First-principles data

formula  symmetry  system  theory  remark  static permittivity  experiment
tetragonal ZnSc2SnN4  No. 82  with the lattice vectors of ZnAl2SnN4  r2SCAN+D3(BJ)  -  10  -
monoclinic CsTlHgS2  No. 13  -  r2SCAN  -  9  -
RbLaIn2Cl6  R3  -0.8% biaxial strain in the (10-10) plane  PBEsol  -  12  -
orthorhombic TiSn3O8  No. 71  -  r2SCAN  doubtful: two programs disagree under PBEsol  20  -
tetragonal AgGaGeSe4  No. 82  -1.2% uniaxial strain parallel to [100]  r2SCAN  -  10  -
orthorhombic CaPb2F6  No. 71  -  PBEsol  -  19  -
tetragonal Ba2OTe  No. 129  +1.5% shear, axes [001] and [100]  r2SCAN  -  16  -
rhombohedral NaSr2LiCl6  No. 146  -  r2SCAN  -  7  -
rhombohedral BaZnS2O8  No. 148  -  r2SCAN  -  9  -
ScHfNbO6  P-31c  -  PBEsol  -  46  -
tetragonal CsCuC2  No. 131  +1.5% uniaxial strain parallel to [110]  r2SCAN+D3(BJ)  -  7  -
K5RbOTe2  I4mm  -  PBEsol  -  10  -
Cs3RbSe2  P-4m2  at 0.5 GPa  PBEsol  -  6  -
cubic CsKGeCl6  No. 216  -  r2SCAN+D3(BJ)-ATM  -  7  -
orthorhombic SrSiAsP  No. 24  -  PBEsol  doubtful  18  -
rhombohedral Sc2SbAsO6  No. 160  -  r2SCAN+D3(BJ)  -  10  -
Na2ZrF6  P-31m  -  r2SCAN+D3(BJ)  -  6  -
monoclinic SnNb2O6 (tin niobate)  No. 15  -2.4% uniaxial strain parallel to [100]  PBEsol  -  65  -
tetragonal RbBe4As3  No. 123  -  PBEsol  doubtful  16  -
monoclinic GeSe2O6  No. 14  (100) biaxial strain, ε = -0.5%  r2SCAN  -  7  -
tetragonal Sr2AlO3H  No. 107  -  r2SCAN  -  11  -
β-silicon carbide  -  -  r2SCAN+D4  -  10  static permittivity 9.7 (3C, 298 K)
K2MgGeSe4  I-42m  +3.6% biaxial strain in the (110) plane  r2SCAN  -  8  -
InGaP2  Cmmm  at 6 GPa  PBEsol  doubtful  12  -
rhombohedral CsRb2BiF6  No. 146  -  r2SCAN  -  7  -
Sr5CaO6  C2/m  -  PBEsol  -  21  -
triclinic NaS (sodium disulfide)  No. 2  -  PBEsol  -  7  -
monoclinic Sr2ZnCdO2Se2  No. 8  -  PBEsol  -  11  -
tetragonal Na2ZnSiS4  No. 82  -  r2SCAN  -  8  -
tetragonal YInAl2N4  No. 82  -  PBEsol  -  11  -
Sr2In2Al2Te5Se3  P1  -  PBEsol  doubtful  13  -
rhombohedral MgCd2Zn2Se5  No. 160  -  PBEsol  doubtful  10  -